According to rev-vdW-DF2, the reaction Ru(cymene)(chd)* → Ru(cyclo[CH2CHCHCHCHCH])(cymene)* + H* on Ru(0001) precovered with 5.7 CO per nm² (1.59 nm² cell, chd: 1,3-cyclohexadiene, cymene: p-cymene) (remark: this method missed its lab check on clean surfaces' barriers) has a forward barrier Ea,fwd, referenced to the adsorbed reactant of 0.64 eV and a ΔΔE_TS (covered − clean, each vs. gas phase) of -0.39 eV. According to HSE06, the As-N pair (AsGe–NO) in rutile GeO2 (charge +1, spin 1/2, about Cs symmetry, nucleus: Ge with 5 O at 1.85 to 1.94 Å and 1 N at 1.93 Å, 1.93 Å from the atom with the most spin) (remark: the isotropic part lacks core polarization) has a ⁷³Ge A-tensor principal component with the smallest absolute value of 16.4 MHz, an intermediate-magnitude principal value of the ⁷³Ge hyperfine tensor of 16.7 MHz and a principal component of A(⁷³Ge) with the largest absolute value of 18.0 MHz. At the r²SCAN on r²SCAN+rVV10 geometries level, the 7-cation-layer free-standing (0001) slab of hexagonal wurtzite GaN (P63mc) (2×2 supercell, 3 × (OH⁻ on the +P face, H⁺ on the −P face), 1 Sc_Ga per 35 Å² cell in the middle layers) (remark: not checked against measurements) shows a solution energy (taking up rock-salt ScN and giving off wurtzite GaN) of 1.175 eV per Sc. At the HSE06 level, oxygen vacancy near the a-Y2O3/a-SiO2 interface (z = 4.3 Å into a-Y2O3 (z = 0 at interface 1), bonding neighbors: 3 Y) (remark: one site in one model) shows a total spin magnetic moment (q = 0) of 0.00 μB and a minimum Y–Y distance across the vacancy (q = 0) of 3.34 angstrom. According to PBEsol (partly with r²SCAN force constants) + T-matrix and Boltzmann transport, Fe in an interstitial position (Fe(i)) in cubic diamond (C) (charge state +2, free-carrier scattering neglected) (remark: the same calculation in r2SCAN missed its lab check on dopants that give free carriers; from a small supercell, whose images affect the defect strongly) has a critical defect density nc for a 10% loss of lattice thermal conductivity (LTC) at room temperature of 7.7e+17 per cm³ and a critical defect density nc for a 50% loss of lattice thermal conductivity (LTC) at room temperature of 9.8e+18 per cm³. At the binary-encounter-Bethe (BEB) theory on Hartree-Fock orbitals with an ωB97M-V threshold level, gaseous Mg(vinyl)Cl (name: chloro(vinyl)magnesium) (remark: not checked against measurements) shows a Maxwellian electron-impact ionization rate coefficient at Te = 2 eV of 3.6e-16 m³/s. At the HSE06-D3(BJ)//r²SCAN+rVV10 with a CCSD(T) cluster correction level, the etch step (*N)2(*NH)Si(OH) + HF(g) + H2O(g) → (*N)2SiF(OH)···*NH2 + H2O(g) (HF adding across the Si-N back bond (to *NH), with H2O as the proton's relay) on β-Si3N4(0001) with surface group densities of 6.0 nm⁻² for NH2 and 6.0 nm⁻² for NH (cell area 1.50 nm²) (remark: not checked against measurements; a proton is already shared or passed in the adsorbed state) shows a simultaneous adsorption energy of both reactant molecules (below zero when bound) of -1.03 eV. According to r²SCAN+rVV10, layered hexagonal AlN co-doped with 4.17 cat% Ga and 4.17 cat% La, held flat (fully relaxed Al44Ga2La2N48 supercell, one special quasi-random structure) has a cell volume normalised by the number of cation sites of 20.46 Å³ and an axial ratio of 1.278. At the HSEsol level, F on O's site next to Sc on Hf's site in monoclinic HfO2 (P21/c) (in its lowest form at each charge) (remark: not checked against measurements) shows a relaxation volume of the defect with charge 0 of 0.3 Å³, a strain derivative of the formation energy in charge state 0 under tensile biaxial strain in the (001) plane of 8 meV/% and a slope of defect formation energy vs. axial tensile strain, uniaxial stress in the [100] direction, q = 0 of -10 meV/%. At the r2SCAN level, Zn diffusion along the coincidence interface of Ru(0001) with Si-terminated 3C-SiC(111) (domain-matched at 4:3 surface unit cells, 30° twist, SiC carrying strains of 1.4% and 1.4%) (remark: this method missed its lab check; an idealized interface) shows a segregation energy from the energetically most favorable site in bulk ruthenium (negative if exothermic) of -0.73 eV. According to r²SCAN+rVV10, barium-doped ZrO2, antipolar orthorhombic phase (Pbca), 6.25% of cation sites doped, 3.12% of oxygen sites vacant as compensation (in-plane cell vectors of the polar phase's (001) plane scaled by 0% biaxial strain, own orientation of lowest energy, one special quasi-random Zr30Ba2O62 cell) (remark: not checked against measurements) has a ΔE relative to the polar Pca2_1 film of -21.2 meV per formula unit. At the HSE06 level, the oxygen vacancy with 2 adjacent Hf replaced by 2 La near the interface between amorphous HfO2 and amorphous SiO2 (at a depth of 2.7 Å in amorphous HfO2 from interface 1) (remark: one site in one model) shows a total spin magnetic moment (q = +2) of 0.00 μB. At the harmonic transition-state theory on optB88-vdW//rev-vdW-DF2 level, the reaction CHCHCCHCH2CHC* + O* → CCHCH2CHCCHC* + OH* on the Pt(111) surface (remark: the same calculation in rev-vdW-DF2 missed its lab check on barriers) shows a 200 °C forward rate constant per site at unit coverages, log10(k/s⁻¹) of -2.8, a 300 °C forward rate constant per site at unit coverages, log10(k/s⁻¹) of 0.0, a 400 °C forward rate constant per site at unit coverages, log10(k/s⁻¹) of 2.0 and a log10 of the reverse rate constant in s⁻¹ at 300 °C, per site at unit coverages of 2.2. At the spin-polarized r²SCAN+rVV10 on geometries relaxed without spin level, a shorted capacitor of wurtzite Al0.67Sc0.33N (0001) on Pt(111) and under Zr-ended ZrN(111) (8 cation planes thick, ordered alloy with zigzag chains of the rarer cation, fcc Pt and rock-salt ZrN strained to fit the film, abrupt single-domain model) (remark: not checked against measurements) shows a net energy change on reversing the polarization from down to up of 2.12 J/m2. At the PBEsol at r²SCAN's lattice level, the Al-vacancy pair (AlLa–VO) in A-type La2O3 (q = +2, at 6-, 4- and 4-fold coordinated O sites, C1 symmetry) shows a mean separation of the defect's aluminum atom from 4 neighbouring oxygen atoms of 1.828 angstrom. At the PBEsol level, an ordered alloy with As substituting for 1 of 16 W atoms in W (Im-3m, #229) (neutral W15As supercell, space group Pm-3m, uniaxial tension along [100], transverse stresses relaxed) (remark: not checked against measurements; earlier instabilities weren't tested) shows an ideal tensile strength (ITS, first local maximum in true stress) of 23.7 GPa, an engineering tensile strain at peak stress of 12.5 % and a relative change in ideal tensile strength (ITS) compared with the undoped material of -20.7 %. According to ωB97M-V/C-PCM//B3LYP-D4, the aqueous reaction with reactants HOCl and SiH(SiH3)2(OSiH3) and products HCl and Si(OH)(SiH3)2(OSiH3) (1 molar in pure water, molecules treated as undissociated, explicit solvent omitted) (remark: checked against only a few measurements) has a ΔG of reaction (25 °C) of -346.7 kJ/mol. At the DD-PBE0 on HSE06 geometries level, a Ge-on-Mg substitution (GeMg) in MgO (charge +1, spin 1/2, about Oh symmetry, nucleus: Mg with 6 O at 2.07 to 2.15 Å, 4.24 Å from the atom with the most spin, mean of 6 alike) (remark: this charge is never the stable one; the isotropic part lacks core polarization) shows an A_iso(²⁵Mg) of -4.03 MHz and a b(²⁵Mg) = (A∥ − a)/2 of -0.34 MHz. According to DD-PBE0 on HSE06 geometries, the Mg-W pair (MgHf–WHf) in ordered Hf0.5Zr0.5O2 (Pc, #7) (polar orthorhombic phase, Hf and Zr in alternate (001) planes, charge -1, spin 1/2, about C1 symmetry, nucleus: W with 7 O at 1.92 to 2.27 Å, part of the defect and with the most spin) (remark: transition-metal guests' couplings missed their lab check; the orbital term is left out, and may be large; the isotropic part lacks core polarization) has an axial part b of the tungsten-183 hyperfine interaction (A∥ = a_iso + 2b) of -35.7 MHz. According to LAK on r²SCAN geometries, an O atom (of a hydroxyl; neighbours Zn at 1.96 Å (which has 4 O), Zn at 2.06 Å (4 O), In at 2.24 Å (5 O); H at 0.979 Å; 0.98 Å from the defect) at interstitial H (charge -1; as a hydroxyl; nearest metals Zn at 2.2 Å, In at 2.3 Å, In at 2.4 Å, In at 2.6 Å and Zn at 2.7 Å) in a-In-Zn-O (cation ratio In:Zn = 2:1) (remark: such values missed their lab check; a learned potential made the glass; it may ionize in a larger cell; metals trap two of the electrons, and in HSE06 such forms are almost never as stable as charge +1; includes a lasting rearrangement of the glass; the sign means little, as η is near 1) has a ¹⁷O NMR quadrupolar coupling parameter C_Q of 5.81 MHz and a quadrupolar asymmetry of 0.96. At the HSE06 on r²SCAN geometries level, an H atom (of a hydroxyl; nearest O at 0.996 and 1.71 Å; its O has Ga at 1.85 Å (which has 4 O), Ga at 1.90 Å (4 O)) at interstitial H (charge -1; as a hydroxyl; nearest metals Ga at 2.4 Å, Ga at 2.4 Å, Ga at 2.6 Å, Ga at 2.9 Å and Ga at 3.0 Å) in a-Ga-Zn-O (cation ratio Ga:Zn = 2:1) (remark: such values missed their lab check, which had only other elements; a learned potential made the glass; metals trap two of the electrons; includes a lasting rearrangement of the glass) shows a NQCC C_Q for ²H of 0.201 MHz and a quadrupolar asymmetry of 0.11. According to r2SCAN, cerium-doped HfO2, antipolar orthorhombic phase (Pbca), dopant concentration 12.5% of cation sites (in-plane cell vectors of the polar phase's (111) plane scaled by +2% biaxial strain, own orientation of lowest energy, one special quasi-random Hf28Ce4O64 cell) (remark: not checked against measurements) has a ΔE relative to the polar Pca2_1 film of 6.5 meV per formula unit. According to binary-encounter-Bethe (BEB) theory on Hartree-Fock orbitals with an ωB97M-V threshold, gaseous MnCp(CO)2(NH3) (name: amminedicarbonyl(cyclopentadienyl)manganese) (remark: not checked against measurements) has a maximum total electron-impact ionization cross section of 22.7 Å² and an electron energy at the ionization cross section maximum of 86 eV. At the LAK on r²SCAN geometries level, an O atom (bonded to 4 Zn; to 1 In and 4 Zn without the defect; 2.83 Å from the defect) at interstitial H (charge -1; as a hydroxyl; nearest metals Ga at 2.3 Å, In at 2.7 Å, Zn at 2.7 Å, In at 2.9 Å and In at 3.0 Å) in amorphous multicomponent oxide with In, Ga and Zn cations in a mole ratio of 2:1:3 (remark: such values missed their lab check; a learned potential made the glass; the structure isn't a minimum in HSE06; it may ionize in a larger cell; metals trap two of the electrons, and in HSE06 such forms are almost never as stable as charge +1; the sign means little, as η is near 1) shows a ¹⁷O NMR quadrupolar coupling parameter C_Q of -1.68 MHz. According to r²SCAN-D4//ωB97X-D3(BJ), the gas-phase reaction Sb(N(CH3)2)3 + H → Sb(CH3NCH2)(N(CH3)2)2 + H2 has a heat of reaction ΔH at 298 K of -70.3 kJ/mol. At the HISS + transition-state theory with r²SCAN prefactors level, V_O in a-InGaZnO4 (cooling rate 270 K/ps) (168-atom cell, configuration 6) (remark: a learned potential made the glass; not checked against measurements) shows a log10 of the diffusion prefactor in cm²/s (charge +2, 100 to 400 °C) of -1.8. According to r²SCAN+rVV10 on r²SCAN geometries, one impact of a neutral 25 eV Ar atom on bare α-quartz SiO2(0001), siloxane-reconstructed (incident along the normal, aimed at a point 0.1 Å from the highest Si atom, on a line that passes 1.57 Å from O at the top and 1.51 Å from O 0.1 Å below the top, slab at 0 K, at the moment of the greatest force on the projectile) (remark: not checked against measurements; one trajectory, not a mean) has a potential energy relative to the slab at rest and the projectile at infinity of 15.64 eV. At the r²SCAN+rVV10 level, perovskite BaTiO3 with 1 Sc and 1 Nb both substituting for Ti per 8 formula units (lowest-energy configuration found, zero stress, space group Cm, pseudocubic axes with a ≤ b ≤ c) (remark: not checked against measurements; includes local shifts around the defects) shows an average polar displacement of Ti along a of 0.080 angstrom, an average polar displacement of Ti along b of 0.080 angstrom and a site-averaged Ti polar displacement δc of 0.144 angstrom. At the rev-vdW-DF2 on r²SCAN+rVV10 geometries level, one ruthenium atom on an unsupported 1T-phase SnS2 monolayer with one sulfur vacancy on the upper side (remark: the same calculation in r2SCAN+rVV10 missed its lab check; a lower state that displaces an atom of the sheet isn't counted) shows an E_ads at the most favorable site, referenced to the isolated atom, positive for binding of 6.80 eV and an energy of the lowest-energy site referenced to the adatom on the pristine sheet of -1.22 eV. At the RPBE//rev-vdW-DF2 level, the reaction 1/2 [ScBr3]2(g) + 5/2 SiH3CH3(g) → ScSi(s) + 3/2 SiBr2(g) + 5/2 H2(g) + 5/2 CH4(g) (remark: this method missed its lab check, putting depositions too far uphill) shows a reaction energy (electronic) of 2.57 eV, a Gibbs free energy change at 200 °C for gaseous reactants and products each at 1 bar of 0.63 eV, a Gibbs free energy change at 300 °C for gaseous reactants and products each at 1 bar of 0.24 eV and a Gibbs free energy change at 400 °C for gaseous reactants and products each at 1 bar of -0.15 eV. According to r²SCAN+rVV10//rev-vdW-DF2, *N2O → *NO + *N on CH2CHCH2*-precovered Ir(111), 2.9 CH2CHCH2* nm⁻² (supercell area of 1.03 nm²) (remark: not checked against measurements) has a reaction energy relative to isolated adsorbed species, without coadsorbate interactions of -1.18 eV. According to HSE06, Pt in an interstitial position (Pt(i)) in cubic ordered Ga0.25Al0.75P (P-43m, #215) (ordered phase of the alloy) (remark: a lower state may be missing; spin-orbit coupling matters here, and is left out; less sure for a partly filled d or f shell; this method missed its lab check) has a (0/+1) level relative to the valence band maximum of 0.48 eV and a (0/+1) level's depth below the conduction band minimum of 1.82 eV.